{"formula": "InGaZnO4", "sg": "P2/m", "case": "Al_{Zn}–O_{i} pair, Ga and Zn ordered in rows, charge 0, spin 1/2, about C1 symmetry, nucleus: In with 6 O at 2.16 to 2.23 Å, 3.44 Å from the atom with the most spin", "xc": "DD-PBE0 on HSE06 geometries", "remark": "this charge is never the stable one; the isotropic part lacks core polarization", "¹¹⁵In isotropic hyperfine constant [MHz]": 2.78, "¹¹⁵In dipolar hyperfine coupling T (A∥ = A_iso + 2T) [MHz]": 0.36}
{"formula": "gaseous As(NMe2)⁺", "case": "doublet, cation of: (dimethylamido)arsenic", "xc": "ωB97X-D3(BJ)", "Hirshfeld partial charge on arsenic [e]": 0.62, "net Hirshfeld charge on the dimethylamide ligand [e]": 0.38, "Hirshfeld ρs(As)": 0.96, "Hirshfeld spin population on the dimethylamido ligand": 0.04}
{"formula": "interstitial O in amorphous In-Zn-O with an In/Zn atomic ratio of 1/3", "case": "mean value over the sites", "xc": "DD-PBE0", "remark": "a learned potential made the glass; not checked against measurements, and a related check on crystals missed", "(2−/0) level's depth below the conduction band minimum [eV]": 0.86, "(2−/0) level relative to the valence band maximum [eV]": 1.90}
{"formula": "ClF3 on rutile-phase SnO2(110) bearing 4.7 singly coordinated OH and 4.7 bridging OH per nm²", "case": "associative (non-dissociative) adsorption at 0.78 nm⁻²", "xc": "rev-vdW-DF2//r2SCAN+rVV10", "remark": "not checked against measurements; depends on the slab's thickness; a bond of the surface opens", "energy of adsorption, negative when adsorption is favorable [eV]": -0.92}
{"formula": "monoclinic ZrO2", "case": "C_{O}–F_{O} pair, minimum-energy configuration at every charge state", "xc": "HSE06", "remark": "not checked against measurements", "relaxation volume in charge state -1 with the Fermi level at the valence band maximum [Å^3]": 6.4, "relaxation volume ΔV_rel of the -1 charge state, Fermi energy at the conduction band edge [Å^3]": 7.0, "strain derivative of the defect formation energy, dE_f/dε, for biaxial tension in the (001) plane, q = -1, EF at the VBM [meV/%]": -139, "∂E_form/∂ε for [100] uniaxial loading with free lateral relaxation, tensile strain positive, charge -1, Fermi energy at the VBM [meV/%]": -92}
{"formula": "In atom inserted into amorphous Ta2O5", "case": "in charge state +2, EF = (E_VBM + E_CBM)/2, averaged over the most favourable site per cell", "xc": "PBEsol on r2SCAN geometries", "remark": "not checked against measurements; a learned potential made the glass", "formation energy with μ_In = E(bulk In) [eV]": -0.27, "incorporation energy relative to an isolated In atom [eV]": -2.99}
{"formula": "wurtzite GaN with Zn on 8.33% of the cation sites and Hf on 8.33% of the cation sites", "case": "(0001) film at -2% biaxial strain, one quasi-random Ga40Zn4Hf4N48 cell", "xc": "r2SCAN+rVV10", "remark": "not checked against measurements", "static dielectric tensor component ε11 = ε22 at constant strain (3 ∥ c)": 9.68, "c-axis static dielectric constant, strain-clamped": 11.60}
{"formula": "Si(111) whose top-layer Si atoms each carry one Cl", "case": "etch step (*Si)3SiCl + HCl(g) → (*Si)2SiCl2 + *SiH (HCl breaking the Si-Si back bond), cell area 1.15 nm²", "xc": "rev-vdW-DF2//r2SCAN+rVV10", "remark": "not checked against measurements; other bonds change too", "energy change from the separated reactants to the product [eV]": 1.11}
{"formula": "wurtzite GaN with La on 8.33% of the cation sites", "case": "stress-free, one quasi-random Ga44La4N48 cell, single domain", "xc": "LDA", "remark": "the same calculation in r2SCAN+rVV10 missed its lab check", "piezoelectric coefficient d33 [pm/V]": 4.4, "piezoelectric coefficient d31 [pm/V]": -2.3, "piezoelectric coefficient d15 [pm/V]": -5.0, "effective piezoelectric coefficient d33,f of a clamped film along c [pm/V]": 2.92}
{"formula": "extra Ti atom on the surface of free-standing puckered monolayer GeS", "xc": "dielectric-dependent range-separated hybrid r2SCAN", "remark": "the same atoms are lower as another defect; such values missed their lab check", "(−/0) level relative to the valence band maximum [eV]": 3.00, "(−/0) level's depth below the conduction band minimum [eV]": 0.46, "vacuum-referenced (0/-1) charge transition level [eV]": -3.15}
{"formula": "wurtzite GaN", "sg": "P63mc", "case": "As on Ga's site, charge +2", "xc": "r²SCAN", "4-atom average of the N net atomic charge (Bader) at 1.8 Å from the defect center [e]": -1.52, "12-atom average of the Ga net atomic charge (Bader) at 3.2 Å from the defect center [e]": 1.62}
{"formula": "gas-phase dissociative electron attachment e⁻ + BMe(NEtMe) → B(NEtMe) + CH3⁻", "xc": "PBE0-D3(BJ)//ωB97X-D3(BJ)", "remark": "not checked against measurements", "0 K thermochemical threshold energy [eV]": 3.22}